DFT results

Within r²SCAN, the Hf-Ti-Nb compound HfTiNb (C2/m) is found to have a Ti–Nb nearest-neighbor distance of 2.66 Å and a Hf–Nb nearest-neighbor distance of 2.93 Å.
C₁₄H₁₆CuN₆S₂ (Cmc2₁) was studied in r2SCAN+rVV10, where its energy above the convex hull equals 197 meV/atom, its atomization energy per atom equals 4.76 eV atom⁻¹ and its density equals 1.60 g/cc.
the Ta-Mo-Au compound Ta₅Mo₄Au (P4/mmm) was studied in r²SCAN, where its optical reflectivity R at 450 nm equals 50 %, its optical reflectivity R at 550 nm equals 55 %, its optical reflectivity R at 633 nm equals 59 % and its optical reflectivity R at 650 nm equals 60 %.
the calcium lead cadmium chloride Ca₂PbCdCl₈ (P2/m) was studied in r2SCAN shifted to the HSE06 gap+SOC, where its refractive index at 589 nm for light polarized at 42° to a equals 1.84, its n (λ = 589 nm, E at 42° to c) equals 1.87 and its refractive index nb at 589 nm equals 1.91.
Within r2SCAN+rVV10, C₁₄H₁₅N₅S₂ (P1̄) is found to have an electron mass 21° off the [110] direction of 5.0 m₀, an electron effective mass at 18° from the a axis of 14 m₀ and an electron mass 4° off the ab-plane normal of 45 m₀.
Within r2SCAN shifted to the HSE06 gap, the lithium tantalum niobium oxide Li₂TaNbO₆ (R3) is found to have an index of refraction at 589 nm for light polarized perpendicular to the c-axis of 2.21 and an index of refraction along c at a wavelength of 589 nm of 2.15.
Within r2SCAN+rVV10, the zirconium titanium selenide Zr₃TiSe₈ (R3̄m) is found to have a mean atoms-in-molecules (AIM) basin volume for Zr of 13.2 Å³, a mean atoms-in-molecules (AIM) basin volume for Ti of 9.8 Å³ and a mean atoms-in-molecules (AIM) basin volume for Se of 32.1 Å³.
EuAlTeO6 (P312) was studied in HSE06, where its computed direct band gap equals 3.36 eV.
Within r²SCAN, the Mössbauer signal from 193Ir nuclei in iron aluminum iridium oxide FeAlIrO₆ (P3̄1c) is found to have an Ir isomer shift relative to Ir metal of 0.78 mm/s.
the chromium hafnium nitride CrHfN₂ (I4₁/amd) was studied in r²SCAN, where its free-carrier plasma frequency equals 5.60 eV, its √⟨v_F²⟩ equals 6.40 ×10⁵ m/s, its figure of merit ρ0λ equals 11.3 ×10⁻¹⁶ Ω m², its minimum plasma frequency equals 4.11 eV, its maximum Drude plasma frequency equals 6.21 eV and its figure of merit ρλ along the optimal transport axis equals 8.96 ×10⁻¹⁶ Ω m².
Within r²SCAN, the Sc-Pd-Al compound Sc₃PdAl₂ (P4/mmm) is found to have a ratio of absorption cross-section to particle volume for a small sphere suspended in water at wavelengths of 400 to 700 nm of 18 μm²/μm³ and a ratio of absorption cross-section to particle volume for a small sphere suspended in water at wavelengths of 700 to 1350 nm of 4.7 μm²/μm³.
Within r2SCAN+rVV10, C₂H₈ONI (P1̄) is found to have an abs(CQ) for N of 0.962 MHz, a highest nuclear quadrupole resonance frequency of nitrogen of 0.857 MHz, a zz component of the I electric-field-gradient tensor in its principal axis system of 5.70 ×10²¹ V/m², an asymmetry parameter of the electric field gradient at I of 0.65, an abs(CQ) for I of 94.8 MHz and a highest nuclear quadrupole resonance frequency of iodine of 26.6 MHz.
Within r2SCAN+rVV10, Ag2SiTeS4 (P1) is found to have an occupied Te 5p band center relative to the valence band maximum of -3.33 eV, a S 3p PDOS per atom integrated over occupied states of 4.7 and an occupied S 3p band center relative to the valence band maximum of -3.23 eV.
CsEuCr2O8 (P-3m1) was studied in r²SCAN, where its mean atoms-in-molecules (AIM) basin volume for Cs equals 36.3 Å³, its mean atoms-in-molecules (AIM) basin volume for Eu equals 15.8 Å³, its mean atoms-in-molecules (AIM) basin volume for Cr equals 7.4 Å³ and its mean atoms-in-molecules (AIM) basin volume for O equals 19.0 Å³.
the rubidium copper zirconium sulfide RbCuZrS₃ (Cmcm) was studied in r²SCAN, where its occupied S 3p band center relative to the valence band maximum equals -3.29 eV.
Within r²SCAN, FrIF₆ (R3̄) is found to have a zz component of the F electric-field-gradient tensor in its principal axis system of 13.2 ×10²¹ V/m² and an asymmetry parameter of the electric field gradient at F of 0.06.
Within r²SCAN, the Y-Au-Zn compound YAu₂Zn (R3̄m) is found to have a mean atoms-in-molecules (AIM) basin volume for Y of 14.7 Å³, a mean atoms-in-molecules (AIM) basin volume for Au of 25.2 Å³ and a mean atoms-in-molecules (AIM) basin volume for Zn of 14.5 Å³.
Within r2SCAN+rVV10, the francium silver chloride Fr₂AgCl₄ (P4/mmm) is found to have a mean atoms-in-molecules (AIM) basin volume for Fr of 42.0 Å³, a mean atoms-in-molecules (AIM) basin volume for Ag of 24.0 Å³ and a mean atoms-in-molecules (AIM) basin volume for Cl of 34.0 Å³.
Within r2SCAN+rVV10, the calcium tin arsenide CaSnAs (P4/nmm) is found to have an average interband ε₂ between 800 and 2500 nm of 6.4.
Ba₂SiTe₅ (Pnma) was studied in r2SCAN+rVV10, where its average Ba Bader charge equals 1.40 e, its average Si Bader charge equals 0.81 e and its average Te Bader charge equals -0.72 e.
the rubidium potassium bismuth chloride Rb₂KBi₂Cl₉ (P321) was studied in r2SCAN+rVV10, where its Bi–Cl nearest-neighbor distance equals 2.58 Å, its K–Cl nearest-neighbor distance equals 3.11 Å and its Rb–Cl nearest-neighbor distance equals 3.43 Å.
the Mg-Hf-Zn compound MgHfZn₂ (P4/mmm) was studied in r²SCAN, where its electronic density of states N(EF) with SO coupling equals 0.34 per eV per atom and its atomization energy per atom with SOC equals 2.86 eV atom⁻¹.
Within r²SCAN, the Sr-Ca-Ag-In compound SrCaAgIn (F4̄3m) (remark: metallic, and in good metals electrons carry most of the heat) is found to have a K/G of 2.36, a longitudinal elastic wave velocity (vl) of 3.32 km s⁻¹, a S-wave velocity VS of 1.73 km s⁻¹, a mean acoustic wave velocity of 1.93 km s⁻¹, a θD of 187 K and a minimal lattice thermal conductivity (k_min) of 0.40 W/m·K.
Within r2SCAN+rVV10, C₂₄H₃₆N₂NiO₈ (P1) is found to have a hole effective mass at 6° from the normal to the ac plane of 18 m₀.
Within r²SCAN, Y2Ni12P7 (P-3) is found to have a zz component of the Y electric-field-gradient tensor in its principal axis system of -1.47 ×10²¹ V/m² and an asymmetry parameter of the electric field gradient at Y of 0.00.
Within r²SCAN, the V-W-Al compound V₂W₃Al (C2/m) is found to have a zz component of the Al electric-field-gradient tensor in its principal axis system of 0.77 ×10²¹ V/m², an asymmetry parameter of the electric field gradient at Al of 0.91, an abs(CQ) for Al of 2.75 MHz and a highest nuclear quadrupole resonance frequency of aluminum of 0.737 MHz.
C11H10N2O3S (P-1) was studied in r2SCAN+rVV10, where its energy above the convex hull equals 218 meV/atom, its atomization energy per atom equals 5.03 eV atom⁻¹ and its density equals 1.65 g/cc.
the potassium aluminum bromide KAl₂Br₇ (P2₁/c) was studied in HSE06, where its computed direct band gap equals 5.39 eV and its computed band gap with SOC equals 5.33 eV.
Within r²SCAN, the Ti-Nb-V compound TiNbV (P4/nmm) is found to have an ε2 at 3 eV excluding the intraband (Drude) term of 19 and an ε2 at 5 eV excluding the intraband (Drude) term of 10.
Within r²SCAN, the Ta-Fe-Co compound Ta₂FeCo₉ (P4/mmm) is found to have an average interband ε₂ between 800 and 2500 nm of 46.
Within r²SCAN, the Ca-In-Ga compound CaInGa (C2/m) is found to have an abs(CQ) for In of 113 MHz, a highest nuclear quadrupole resonance frequency of indium of 18.1 MHz, a zz component of the Ga electric-field-gradient tensor in its principal axis system of 2.12 ×10²¹ V/m², an asymmetry parameter of the electric field gradient at Ga of 0.24, an abs(CQ) for Ga of 8.75 MHz and a highest nuclear quadrupole resonance frequency of gallium of 4.42 MHz.
Within r²SCAN, the lanthanum magnesium platinum silicide LaMgPt₂Si₂ (P3̄m1) is found to have a computed band gap with SOC of 0.00 eV.